At the r²SCAN+rVV10 level, the reaction [C4H10O3P]* + Ru(tmm)(CO)3 → [C4H10O3P]Ru(tmm)(CO)2* + CO (Ru(tmm)(CO)3 = tricarbonyl(trimethylenemethane)ruthenium) at a full inhibitor layer of butylphosphonic acid (bound by BuPO3H2 → PC4H10O3* + H*; 2.8 per nm²) on native oxide of Co metal (wurtzite CoO(0001) model, 5.7 bridging OH groups per nm²) (1.40 nm² supercell) (remark: an unconfirmed saddle) shows a reacting Ru···O separation at the transition state of 2.84 angstrom and a reacting Ru···C separation at the transition state of 2.85 angstrom.